Simulation summary

At the r2SCAN-D4//PBE0-D3(BJ) level, the gas-phase reaction Hf(nPr)(OMe)3 → HfH(OMe)3 + propene (remark: not checked against measurements) shows a 298 K reaction enthalpy of 111.1 kJ mol⁻¹.
According to ωB97M-V//ωB97X-D3(BJ), the metathesis reaction WOF₄ + AlH(CH₃)₂ → WH(O)F₃ + Al(CH₃)₂F in the gas phase (remark: not checked against measurements) has a ΔHr(T = 298 K) of -65.0 kJ mol⁻¹, a ΔG_rxn (100 °C, 1 bar) of -72.1 kJ mol⁻¹, a ΔG_rxn (200 °C, 1 bar) of -73.9 kJ mol⁻¹, a ΔG_rxn (300 °C, 1 bar) of -75.7 kJ mol⁻¹ and a ΔG_rxn (400 °C, 1 bar) of -77.5 kJ mol⁻¹.